DFT results

[MACE-MPA-0 (machine-learned potential)] ZrHf3O8 (Pm): atomic volume = 10.2 Å³ per atom
[PET-OMat-S (machine-learned potential)] CsRhSe2 (P-3m1), neutral Cs vacancy, 36-atom cell, from the pure elements: ΔE_f = 0.68 eV
[DFT-r2SCAN] AlGa5N5As (P3m1), Zn_Ga center (site 1 of 5), substitution level 1/20: lattice constant a = 3.281 Å, c = 16.48 Å, ⟨d_NN⟩ (dopant site, 4-fold coordination) = 2.046 Å, lattice volume change on a per-atom basis = -0.208 %
[DFT-PBEsol] NbTi2HfN4 (P4mm), Sn_Ti center (site 1 of 2), substitution level 1/8: N(E) within ~0.4 eV of E_F = 0.399 states/eV per atom
[DFT-HSE06] Zn3Hg3CdTe7 (R3m): calculated max. energy gap near E_F = 0.727 eV, calculated gap between the highest occupied and lowest unoccupied levels = 0.727 eV
[vdW-DF-cx] Hg3Cd3S5Se (P1), Ga_Hg center (site 1 of 3), substitution level 1/9: calculated max. energy gap near E_F = 0.273 eV, calculated gap between the highest occupied and lowest unoccupied levels = 0.000 eV
[DFT-r2SCAN] AlAg2Y (Fm-3m): atomic volume = 19.7 Å³ per atom
[SevenNet-l3i5 (machine-learned potential)] Hf6TeS (I222) (remark: doubtful): ΔE_mix vs. I-4 Hf3Te and I-4 Hf3S = 4.244 meV per atom
[DFT-HSE06] VCuMgO4 (Cmcm), Cl_O center (4-fold site), substitution level 1/16: calculated max. energy gap near E_F = 2.565 eV, calculated gap between the highest occupied and lowest unoccupied levels = 2.565 eV, net spin magnetisation per cell = 1 μB, largest single-site spin moment (m_max) = 0.758 μB
[DFT-HSE06] ZnCdS2 (I-4m2): lattice constant a = 8.005 Å, c = 11.32 Å
[MACE-MPA-0+D3(BJ) (machine-learned potential)] Al2In3NP4 (Cm): softest optical mode frequency at q = 0 (negative if unstable) = 61.84 1/cm
[DFT-r2SCAN] AgPdPt2Sc4 (R-3m), Zr_Sc center (8-fold site), substitution level 1/16: substitutional energy = 0.68 eV